DFT results

- Mo3 S1 Se5, 2D sheet: DFT (PBE) (remark: doubtful: the cell and its end members may not have kept one structure) mixing energy relative to isostructural MoS2 and MoSe2 sheets 0.154 meV per atom
- Mo2 S1 Se3, 2D sheet: DFT-LDA (remark: doubtful: the cell and its end members may not have kept one structure) mixing energy relative to isostructural MoS2 and MoSe2 sheets 1.190 meV per atom
- MoSeS, sheet: Stillinger-Weber (force field) (remark: doubtful: the cell and its end members may not have kept one structure) mixing energy relative to isostructural MoS2 and MoSe2 sheets 13.62 meV per atom